K₂Na₂ZnSb₂ (R3̄m) | r2SCAN+rVV10 | net magnetic moment: 0.00 μB per atom
CaMg₄Sb₂Te₂ (P3̄m1) | optB86b-vdW | net magnetic moment: 0.00 μB per atom
YBi₃O₆ (Pmn2₁) | r²SCAN | net magnetic moment: 0.00 μB per atom
La₃Ge₃Br₂ (C2/m) | r2SCAN+rVV10 | net magnetic moment: 0.00 μB per atom
Sr₃Ir₄Ge₄ (I4̄3m) | r²SCAN | net magnetic moment: 0.00 μB per atom
Li₂Ga₂Al (R3̄m) | r²SCAN | net magnetic moment: 0.00 μB per atom
RbBaIrH₆ (R3̄m) | r²SCAN | net magnetic moment: 0.00 μB per atom
TeO₃ (Pnma) | r²SCAN | net magnetic moment: 0.00 μB per atom
ZnSnTeO₆ (P312) | HSE06 | net magnetic moment: 0.00 μB per atom
RbCr3As3 (P21/m) | r²SCAN | net magnetic moment: 0.34 μB per atom
NaTa₂O₄N (Cmmm) | r2SCAN+rVV10 | net magnetic moment: 0.00 μB per atom
Li₄SiS₄ (Pnma) | r²SCAN | net magnetic moment: 0.00 μB per atom
KYGe₄ (P3̄m1) | r²SCAN | net magnetic moment: 0.00 μB per atom
Ta₂O₃(SeO₄)₂ (R3̄m) | r2SCAN+rVV10 | net magnetic moment: 0.00 μB per atom
Li₂PdIn (F4̄3m) | r²SCAN | net magnetic moment: 0.00 μB per atom
TaNbO5 (I4/mmm) | r²SCAN | net magnetic moment: 0.00 μB per atom
WMoO6 (P4mm) | r2SCAN+D4 | net magnetic moment: 0.00 μB per atom
SbNS2F6 (C2/m) | r2SCAN+D4 | net magnetic moment: 0.00 μB per atom
Hf₃GeO₈ (I4̄2m) | r²SCAN | net magnetic moment: 0.00 μB per atom
Cu₂GaCrO₄ (P3̄m1) | r2SCAN+rVV10 | net magnetic moment: 0.00 μB per atom
TeS₂ (C2) | r²SCAN | net magnetic moment: 0.00 μB per atom
ScPtCd (I4mm) | r²SCAN | net magnetic moment: 0.00 μB per atom
SrPd₃As (P4mm) | r²SCAN | net magnetic moment: 0.00 μB per atom
LiLaPo₂ (P3m1) | r2SCAN+rVV10 | net magnetic moment: 0.00 μB per atom